DFT results

According to r2SCAN meta-GGA, Ru₂TaGe (I4/mmm, tetragonal) has a Ru 4d electron count per atom (filled states) of 7.4, a DOS-weighted average of E − EF over occupied Ru 4d states of -3.04 eV, a Ta 5d electron count per atom (filled states) of 3.7, a DOS-weighted average of E − EF over occupied Ta 5d states of -3.74 eV, a Ge 4s electron count per atom (filled states) of 1.3 and a DOS-weighted average of E − EF over occupied Ge 4s states of -10.34 eV.
According to r2SCAN meta-GGA, copper metagermanate (P-1, triclinic) has a shortest Ge–O distance of 1.71 Å and a shortest Cu–O distance of 1.89 Å.